Computed values

compound & system & method & result \\
\hline
CCHCCO/Ru(101̄1) adsorption system & - & rev-vdW-DF2 & shortest C–Ru bond length between adsorbate and surface 2.08 Å; maximum C-C bond length within the adsorbate 1.45 Å; length of the C–H bond in the adsorbed state 1.10 Å; length of the C–O bond in the adsorbed state 1.21 Å \\
CH₃C(CH₂)C(CH₃)CH₃ adsorbed on Ru/Si-terminated CsCl-type RuSi(110) & - & rev-vdW-DF2 & shortest C–Ru bond length between adsorbate and surface 2.22 Å; maximum C-C bond length within the adsorbate 1.52 Å \\
pyrrole adsorbed on bare RuAl(110) & coverage 1.00 per nm², intact & rev-vdW-DF2 & shortest bond from adsorbate C to surface Ru 2.18 Å \\